Within PET-OMAD-S (machine-learned potential), AgCuBeCl4 (space group I-4) is found to have an atomic volume of 22.0 Å³/atom.

Within DFT (r2SCAN), tellurium replacing antimony (site 2 of 4) in Ga2In3PSb4 (space group R3m) (site fraction 1/16) is found to have a lattice parameter a of 4.458 Å, a c lattice constant of 54.39 Å, a doped-site bond distance d_avg, averaged over the 4 nearest neighbours of 2.854 Å and a change in cell volume per atom of 0.930 %.

Sn2Co4Fe3Mn5Si2 (space group I-42m) was studied in DFT (r2SCAN), where its N(E) within ~0.4 eV of EF equals 0.798 states/eV per atom, its spin polarisation in the vicinity of the Fermi level equals -43.09 % and its largest atomic spin magnetic moment equals 3.319 μB.

A neutral niobium self-interstitial in AsNbO4 (space group P-1) (36-atom supercell) was studied in PBEsol+DMFT, where its largest long-lived d-shell local moment in the paramagnetic state equals 0.865 μB and its largest instantaneous d-shell moment m_inst equals 1.635 μB.

Within SOGGA, Ru2YCP(100) (space group Cmcm) (d_slab = 5.6 Å) (remark: doubtful: it includes the strain energy of another functional's geometry) is found to have a surface energy per unit area of 2.41 J m⁻².

Ga2SeTe2 (space group Cc) was studied in PET-MAD-S 1.6 (machine-learned potential), where its atomic volume equals 30.1 Å³/atom.

A nanosheet of Mo2WS6 (space group Cm) (1 layer thick) was studied in GW (G0W0 from r2SCAN), where its calculated VBM–CBM gap equals 2.59 eV.

SnCdPbTe3(010) (space group Imm2) (d_slab = 6.3 Å) was studied in hybrid DFT (HSE06), where its E_vac − E_CBM equals 3.85 eV.